Calculated properties

We ran HSE06 on Sr$_{8}$Ga$_{3}$N$_{8}$ [C2/m, no. 12] and found that its calculated E$_{gap}$ is 0.0 eV.

We ran HSE06 on CeMgInCl$_{6}$ [P$\bar{3}$1c, no. 163] and found that its calculated E$_{gap}$ is 4.4 eV.

We ran HSE06 on hafnium oxide [Pbcn, no. 60] and found that its calculated E$_{gap}$ is 5.9 eV. Experimentally, HfO2 (phase not stated) has a band gap of 5.6 eV.

When Mg$_{5}$Rh$_{6}$Te [Cmmm, no. 65] is calculated with r2SCAN, the calculated E$_{gap}$ is 0.0 eV.

When Sr$_{8}$AsP$_{3}$Cl$_{4}$ [R$\bar{3}$m, no. 166] is calculated with r2SCAN+rVV10, the calculated E$_{gap}$ is 1.6 eV.

We ran r2SCAN on YPt$_{4}$In$_{4}$ [P6$_{3}$/mmc, no. 194] and found that its calculated E$_{gap}$ is 0.0 eV.

We ran HSE06 on 10H-zinc sulfide and found that its calculated E$_{gap}$ is 3.4 eV. As measured, ZnS (sphalerite, F-43m) has a band gap of 3.6 eV (at Γ).

When Cu2ZnGeTe2S2 [C2] is calculated with HSE06, the calculated E$_{gap}$ is 1.0 eV.

We ran HSE06 on Ag2NpI6 [R3] and found that its calculated E$_{gap}$ is 1.6 eV.

When Tl$_{2}$InPaF$_{8}$ [I$\bar{4}$m2, no. 119] is calculated with HSE06, the calculated E$_{gap}$ is 3.6 eV.

When Mg$_{3}$Sc$_{4}$Se$_{8}$ [C2/m, no. 12] is calculated with r2SCAN, the calculated E$_{gap}$ is 0.0 eV.

We ran HSE06 on Ca(OH)Br [C2/m] and found that its calculated E$_{gap}$ is 6.0 eV.

When CaRhN [P4$_{2}$/mmc, no. 131] is calculated with HSE06, the calculated E$_{gap}$ is 0.0 eV.

We ran HSE06 on La$_{3}$GaSe$_{2}$ [Immm, no. 71] and found that its calculated E$_{gap}$ is 0.0 eV.

We ran HSE06 on CaZrGeO$_{5}$ [P$\bar{1}$, no. 2] and found that its calculated E$_{gap}$ is 5.7 eV.

We ran r2SCAN+rVV10 on SrGdAuTe2Se [Cmcm] and found that its calculated E$_{gap}$ is 1.0 eV.

When LaMoBO$_{6}$ [P2$_{1}$/c, no. 14] is calculated with HSE06, the calculated E$_{gap}$ is 5.1 eV.

We ran r2SCAN on CrAu$_{5}$ [C2/m, no. 12] and found that its calculated E$_{gap}$ is 0.0 eV.

When Cs2AgAuBr2Cl4 [I4/mmm] is calculated with HSE06, the calculated E$_{gap}$ is 1.0 eV.

We ran HSE06 on AuS$_{2}$O$_{6}$F$_{2}$ [P$\bar{1}$, no. 2] and found that its calculated E$_{gap}$ is 2.6 eV.

We ran r2SCAN+U on Sr2CuFeO6 [P4/mmm] and found that its calculated E$_{gap}$ is 0.0 eV.

We ran HSE06 on germanium [I4/mmm, no. 139] and found that its calculated E$_{gap}$ is 0.2 eV.

We ran HSE06 on AgMnAtO$_{6}$ [P312, no. 149] and found that its calculated E$_{gap}$ is 0.0 eV.

When PdV$_{2}$O$_{6}$ [C2/m, no. 12] is calculated with HSE06, the calculated E$_{gap}$ is 1.6 eV.